Ga on diamond(110) by r²SCAN -> interface energy per unit area 3.51 J m⁻²
PtSn2/InAlAs2(001) metal-semiconductor junction by r²SCAN -> interface energy per unit area 0.94 J m⁻²